amorphous SiO2 surface model (OH coverage = 4.1 nm⁻²), band of the bend of OH bonded to Si (mixed with the motion of the slab's own bonds; the 3rd highest in wavenumber of 3 such; one mode per cell) at the reacting site before the step O-H* + O-MoOCl3* → (O)2MoOCl2* + HCl (earlier: MoOCl4 binds at O-H and loses Cl as HCl), 1.5 nm² surface cell; rev-vdW-DF2 (remark: not checked against measurements; one small patch, and a learned potential made the glass); IR intensity per cell with the field normal to the surface: 0.6 km/mol
β-Si3N4(0001) surface terminated with 6.0 NH2 and 6.0 NH per nm², band of the antisymmetric Si-C stretch of CH3 bonded to Si (mixed with the rock of CH3 bonded to Si; skeletal bend at Si bonded to two C and two N; the higher in wavenumber of 2 such; one mode per cell) at the reacting site after the step N-H* + SiMe2(NMe2)2 → N-SiMe2(NMe2)* + HNMe2, 1.5 nm² surface cell; r2SCAN+rVV10 (remark: not checked against measurements; the product may have lower forms); IR intensity per cell with the field normal to the surface: 9.3 km/mol
dimerized Si(100) slab (2×1 reconstruction, one terminal H per dimer atom), band of the rock of CH3 bonded to N (the 2nd highest in wavenumber of 3 such; one mode per cell) at the reacting site after the step Si-H* + Mo(NtBu)2(NMe2)2 → Si-Mo(NtBu)2(NMe2)* + HNMe2, 1.2 nm² surface cell; PBEsol (remark: not checked against measurements; the product may have lower forms); IR intensity per cell with the field normal to the surface: 0.2 km/mol